DFT results

crystal, space group, system, theory, remark, result
gaseous HfH(NMe2)2, -, name: bis(dimethylamido)hydridohafnium, ωB97M-V without VV10//ωB97X-D3(BJ), -, magnitude of the dipole moment 1.83 D
"H2O adsorbed on the clean NiSi(010) surface, indexed in the Pnma setting with b shortest", -, "not dissociated, surface concentration 0.89E14 cm-2", vdW-DF2, "the thin slab distorts; the surface is metastable, as it has a lower form", shortest adsorbate–surface O–Si distance 2.11 Å
(0001)-oriented wurtzite AlN between shorted (110)-oriented molybdenum electrodes, -, "8 cation planes thick, bcc Mo strained to fit the film, abrupt single-domain model, at the interface that the polarization points away from", r2SCAN+rVV10, not checked against measurements, interface distance d from the film's terminal cations to the electrode's first atomic layer 2.62 Å; buckling of the interfacial electrode plane 0.03 Å; areal charge density σ of the nearer electrode half from Bader analysis 4.24 e/nm²; average atoms-in-molecules (AIM) charge q(N) of the film's outermost nitrogen -2.17 e; max. height of film N above the film's terminating cation layer 0.73 Å
AlN, P63mc, "basal 30° Shockley partial, Burgers vector 1/3⟨1-100⟩, line along ⟨11-20⟩, glide plane (0001), core structure: Al core: glide set, with its core atoms paired along the line; N core: glide set, unreconstructed, dipole array with cores 14 Å apart", r2SCAN meta-GGA, "the same calculation in HSE06 missed its lab check; the cell has little or no gap, so it may not be converged; bands overlap or are partly filled", "energy of the highest occupied state above the bulk valence band maximum, taken over both cores, for a bulk band gap of 4.91 eV 1.65 eV; energy of the lowest empty state with respect to the top of the bulk valence band, taken over both cores, at a bulk energy gap of 4.91 eV 1.64 eV"